* amorphous In-Ga oxide (In:Ga = 1:1), O atom (bonded to 1 In and 2 Ga; 2.83 Å from the defect) at an O vacancy holding two H (charge +2; as one H on metal and a hydroxyl; the missing O was bonded to 2 In and 2 Ga; nearest metals Ga at 2.0 Å, In at 2.3 Å, Ga at 2.3 Å, In at 3.0 Å and In at 3.3 Å): LAK on r²SCAN geometries (remark: such values missed their lab check; a learned potential made the glass) C_Q(¹⁷O) 4.41 MHz
* α-Al2O3 (space group R-3c), Y on Al's site next to Zn on Al's site, in its lowest form at each charge: HSEsol (remark: not checked against measurements) defect relaxation volume in charge state +1 at E$_F$ = E$_{VBM}$ 18.3 Å3, relaxation volume (charge state +1, electron reservoir at the CBM) 26.2 Å3
* an O vacancy with added 2 F near the interface of Al2O3 on As-terminated In0.5Ga0.5As(001), 1.0 Å into the amorphous Al2O3 from interface 1, the upper As-terminated (001) face of In0.5Ga0.5As against Al2O3: DFT (r2SCAN) (remark: one site in one model; includes a wider rearrangement of the stack; not checked against measurements) passivation reaction energy relative to F$_2$ molecules, with the Fermi level at In$_{0.5}$Ga$_{0.5}$As midgap (negative if exothermic) -9.74 eV, passivation reaction energy (negative if exothermic) from 2 HF, releasing H2 (Fermi level at mid-gap of In0.5Ga0.5As) -4.10 eV
* 4H-silicon carbide (space group P6$_3$mc, no. 186), Vac$_{\mathrm{Si}}$-P$_{\mathrm{Si}}$ associate, on the hexagonal site of Si and the quasi-cubic site of Si, net spin 3 μB at charge 0 and 2 μB at charge -1, in a metastable form at charge 0: DD-r²SCAN (remark: such values missed their lab check) relaxation energy in charge state 0, from the equilibrium geometry of charge state -1 0.33 eV, S (q = 0, from the q = -1 geometry) 4.9, ħω_eff, charge state q = 0, along the 0/-1 configuration coordinate 58 meV, relaxation energy in charge state -1, from the equilibrium geometry of charge state 0 0.29 eV, S (q = -1, from the q = 0 geometry) 4.3, ħω_eff, charge state q = -1, along the 0/-1 configuration coordinate 57 meV
* zinc-blende ZnTe, Sn$_{\mathrm{Te}}$ center, charge -2, no free-carrier scattering, 1e20 defects/cm³: HSE06 (partly with r²SCAN force constants) + T-matrix and Boltzmann transport (remark: the same calculation in r2SCAN missed its lab check on dopants that give free carriers; the defect's scattering is probably a little low; the change in the bonds probably reaches beyond the atoms calculated) average phonon-defect scattering rate at 0.5 THz 0.078 ns⁻¹, average phonon-defect scattering rate at 1 THz 3.2 ns⁻¹, average phonon-defect scattering rate at 1.5 THz 79 ns⁻¹, average phonon-defect scattering rate at 2 THz 54 ns⁻¹
* rock-salt magnesia, Sc$_{\mathrm{Mg}}$-Ga$_{\mathrm{Mg}}$ associate, charge -1, spin 1/2, about C2v symmetry, nucleus: O with 4 Mg at 1.89 to 2.14 Å and 1 Sc at 2.15 Å, 2.15 Å from the atom with the most spin, mean of 2 alike: hybrid DFT (HSE06) isotropic ¹⁷O HFCC -2.84 MHz, anisotropic ¹⁷O hyperfine coupling constant b (A∥ = a + 2b) -3.16 MHz, quadrupolar coupling constant χ of oxygen-17 1.98 MHz, electric field gradient asymmetry parameter 0.54, atomic spin population (Voronoi partitioning) 0.032 electrons, p contribution to the site's PAW-sphere spin magnetisation 0.014 electrons
* shorted PbTiO$_3$ FeCAP (P4mm phase, (001) orientation) with NbO$_2$-terminated SrNbO$_3$(001) on both sides, 17 cation planes thick, ending in PbO, cubic perovskite SrNbO3 strained to fit the film, started as one domain, polarity named as it started: r²SCAN+rVV10 (remark: the same calculation in HSE06 missed its lab check; the film split into two opposed domains, so its polarization and field are only means; the relaxation didn't fully converge; sensitive to the k-mesh; sensitive to spin; carriers spilled into the film in r2SCAN+rVV10, so barriers and fields reflect a pinned band edge, not the interface; rough, as the potential in the film isn't linear) φ$_{Bn}$ at the interface where P points from the electrode into the film -0.50 eV, electron Schottky barrier height with polarization pointing toward the interface -0.68 eV, hole SBH at the interface on the tail side of the polarization vector 2.37 eV, Schottky barrier for holes Φ$_{Bp}$ (P toward the contact) 2.55 eV
* reaction Ru(Me-amd)2(CO)2* → Ru(Me-amd)2(CO)* + CO* on Ru(0001) precovered with 3.8 NH per nm², 1.59 nm² cell, Me-amd: N,N'-dimethylacetamidinate: harmonic transition-state theory on optB88-vdW//rev-vdW-DF2 (remark: the same calculation in rev-vdW-DF2 missed its lab check on clean surfaces' barriers; may be too fast, as any rise to the separated fragments isn't counted) log10 k$_{fwd}$ (s⁻¹) at 200 °C 9.9, log10 k$_{fwd}$ (s⁻¹) at 300 °C 10.5, log10 k$_{fwd}$ (s⁻¹) at 400 °C 10.9, log10 of the reactive uptake coefficient at 300 °C, excluding site blocking by the layer 0.0
* zinc-blende indium(III) phosphide, Na$_{\mathrm{In}}$ center, net spin 1 μB at charge -1 and 0 μB at charge -2: HISS (remark: from an extrapolated curve; such barriers missed their lab check, and real ones can be far lower) nonradiative electron capture barrier in the Marcus approximation, charge state -1 before capture 0.29 eV, E$_b$,p (classical, CC diagram, q = -2 before capture) 0.11 eV, hole capture barrier from Marcus theory (initial charge state -2) 0.08 eV
* lone Pb ad-atom on Hf(0001): transition-state theory on PBEsol (remark: the same calculation in r2SCAN+rVV10 missed its lab check on barriers; only a scale, as the barrier is under 3 kT) rate constant k$_{hop}$(250 °C) per path, easiest direction 6.1e+10 s⁻¹, rate constant k$_{hop}$(400 °C) per path, easiest direction 1.2e+11 s⁻¹
* amorphous indium zinc oxide with an atomic In:Zn ratio of 5:1, Zn atom (bonded to 4 O; 2.72 Å from the defect) at interstitial H (charge -1; as a hydroxyl; nearest metals Zn at 2.5 Å, Zn at 2.7 Å, In at 2.8 Å, In at 2.8 Å and In at 2.9 Å): LAK on r²SCAN geometries (remark: such values missed their lab check; a learned potential made the glass; it may ionize in a larger cell; metals trap two of the electrons, and in HSE06 such forms are almost never as stable as charge +1) ⁶⁷Zn quadrupole coupling constant (C_Q) 25.7 MHz
* monoclinic hafnium dioxide (space group P2$_1$/c, no. 14), Fe$_{\mathrm{i}}$ center, net spin 4 μB at charge +2 and 3 μB at charge +1: DFT (r2SCAN) (remark: the spin is unsure; a lower electronic state was found; the host also self-traps holes; such barriers missed their lab check, and real ones can be far lower) E$_b$,p (classical, CC diagram, q = +1 before capture) 0.81 eV, hole capture barrier from Marcus theory (initial charge state +1) 0.82 eV
* HfZrO4 (space group Pc), F on O's site next to Y on Hf's site, polar orthorhombic phase, Hf and Zr in alternate (001) planes, charge -1, spin 1/2, on the O site with 1 Hf and 2 Zr at a mean 2.11 Å, about C1 symmetry, nucleus: Zr with 6 O at 2.11 to 2.39 Å and 1 F at 2.18 Å, with the most spin: hybrid DFT (HSE06) (remark: not checked against measurements; this charge is never the stable one) C$_Q$(⁹¹Zr) 22.5 MHz, electric field gradient asymmetry parameter 0.31
* intermediate in the aqueous cleavage of the Ge-O bond of Ge(GeH3)2(OH)-OGeH3 (a cluster model of germanium's native oxide) by F⁻, 3 further explicit waters, etchant at 1 mol/L, associative path; at this point: adduct: ωB97M-V/SMD//B3LYP-D4 WBI(Ge–O_leaving) 0.61, central Ge atomic charge (IAO) 0.93 e, IAO atomic charge on the departing O atom -0.95 e, Ge–F Wiberg index for the newly created bond 0.23
* non-crystalline In–Ga–Zn oxide with [In]:[Ga]:[Zn] = 5:1:3, H atom (of a hydroxyl; nearest O at 0.987 and 1.89 Å; its O has Zn at 2.06 Å (which has 4 O), Zn at 2.09 Å (4 O), In at 2.27 Å (4 O)) at an O vacancy holding two H (charge +2; as one H on metal and a hydroxyl; the missing O was bonded to 2 In, 1 Ga and 1 Zn; nearest metals In at 2.2 Å, Zn at 2.2 Å, In at 2.3 Å, Ga at 2.3 Å and In at 3.4 Å): LAK on r²SCAN geometries (remark: such values missed their lab check, which had only other elements; a learned potential made the glass) ²H C_Q 0.233 MHz, quadrupolar asymmetry parameter η$_Q$ 0.02
* amorphous In-Ga-Zn oxide (In:Ga:Zn = 2:3:1), O atom (bonded to 1 In and 2 Ga; 3.47 Å from the defect) at interstitial H (charge -1; as a hydroxyl; nearest metals Ga at 2.6 Å, Ga at 2.6 Å, Ga at 2.8 Å, Ga at 3.4 Å and Zn at 3.4 Å): LAK on r²SCAN geometries (remark: such values missed their lab check; a learned potential made the glass; it may ionize in a larger cell; metals trap two of the electrons, and in HSE06 such forms are almost never as stable as charge +1) C_Q(¹⁷O) 4.79 MHz
* zinc-blende gallium(III) arsenide (space group F$\bar{4}$3m, no. 216), Au$_{\mathrm{Ga}}$ center, in its lowest form at each charge: hybrid DFT (HSE06) change in defect formation energy at -1.5% volumetric strain under hydrostatic deformation, charge state -1, Fermi level at the VBM 28 meV, change in defect formation energy at +1.5% volumetric strain under hydrostatic deformation, charge state -1, Fermi level at the VBM -28 meV, formation energy relative to the unstrained crystal at -2% biaxial strain in the (001) plane, most stable orientation, defect charge -1, Fermi energy at the valence band edge -121 meV, formation energy relative to the unstrained crystal at +2% biaxial strain in the (001) plane, most stable orientation, defect charge -1, Fermi energy at the valence band edge -315 meV, change in defect formation energy at -1% strain under uniaxial stress along [110] for charge state -1, most favorable orientation, Fermi level at the VBM -96 meV, change in defect formation energy at +1% strain under uniaxial stress along [110] for charge state -1, most favorable orientation, Fermi level at the VBM -78 meV
* amorphous indium gallium oxide with an atomic In:Ga ratio of 1:5, O atom (bonded to 2 Ga; 2.85 Å from the defect) at an O vacancy holding one H (charge +1; as H on metal; the missing O was bonded to 1 In and 2 Ga; nearest metals Ga at 1.7 Å, Ga at 1.8 Å, In at 2.6 Å, Ga at 3.3 Å and In at 3.7 Å): LAK on r²SCAN geometries (remark: such values missed their lab check; a learned potential made the glass) C_Q(¹⁷O) -6.17 MHz
* non-crystalline In–Ga–Zn oxide with [In]:[Ga]:[Zn] = 4:1:1, O atom (neighbours In at 2.12 Å (which has 6 O), In at 2.15 Å (4 O), In at 2.22 Å (6 O), In at 2.33 Å (5 O); 2.38 Å from the defect) at an O vacancy (charge 0; the missing O was bonded to 4 In; nearest metals In at 1.6 Å, In at 1.9 Å, In at 2.0 Å, In at 2.7 Å and In at 3.6 Å): HSE06 on r²SCAN geometries (remark: such values missed their lab check; a learned potential made the glass) C_Q(¹⁷O) 2.72 MHz, quadrupolar asymmetry parameter η$_Q$ 0.63
* wurtzite GaN co-doped with Sr (4.17% of cation sites) and Ge (4.17% of cation sites), stress-free, one quasi-random Ga44Sr2Ge2N48 cell, single domain: r²SCAN+rVV10 (remark: this method missed its lab check) d33 2.9 pm/V, d31 -1.5 pm/V, d15 -3.8 pm/V, thin-film piezoelectric coefficient d33,f along c, substrate-clamped 2.10 pm/V
* loss of one H atom from adsorbed CH$_3$CH$_2$I to the Mo(110) surface, leaving CH$_2$CH$_2$I* and H*, at a chlorine precoverage of 8.9 atoms per nm², 1.12 nm² cell: harmonic transition-state theory on rev-vdW-DF2 (remark: this method missed its lab check on clean surfaces' barriers; the barrier may be too high, as the path starts above the reactants' lowest state; the layer rearranges into a higher form than its reference, and a lower one may exist) log10 k$_{fwd}$ (s⁻¹) at 200 °C -5.3, log10 k$_{fwd}$ (s⁻¹) at 300 °C -2.4, log10 k$_{fwd}$ (s⁻¹) at 400 °C -0.3, log10 of the reactive uptake coefficient at 300 °C, excluding site blocking by the layer -16.1
* decomposition of RhCl(CO)$_2$* to Rh(CO)$_2$* + Cl* over Al/Rh-terminated RhAl(110) in the presence of coadsorbed C$_2$H$_5$ (4.0 nm⁻²), 1.01 nm² cell: optB88-vdW//rev-vdW-DF2 (remark: the same calculation in rev-vdW-DF2 missed its lab check on clean surfaces' barriers; the clean surface's value is doubtful) ΔE$_{TS}$ relative to the clean surface (gas-phase reference for both) 0.18 eV
* parallel CdI$_2$-type ZnCl$_2$ bilayer, AbC BcA stacking (sites lettered from the bottom, anions in capitals), sites lettered from the bottom, anions in capitals: DFT (LDA) (remark: not checked against measurements) VBM energy with the top-side vacuum level set to zero -7.781 eV, CBM vs. vacuum (top surface) -3.435 eV
* reaction Al(C2H5)2(Cp)* → Al(C2H5)(Cp)* + C2H5* on Al/Cu-terminated θ-CuAl2(101): harmonic transition-state theory on optB88-vdW//rev-vdW-DF2 (remark: the same calculation in rev-vdW-DF2 missed its lab check on barriers) log10 k$_{fwd}$ (s⁻¹) at 200 °C 6.8, log10 k$_{fwd}$ (s⁻¹) at 300 °C 7.7, log10 k$_{fwd}$ (s⁻¹) at 400 °C 8.3, log10(k$_{rev}$/s⁻¹) at 300 °C, per site at unit coverages 6.8, log10 of the probability of reaction per surface impingement from the gas at 300 °C 0.0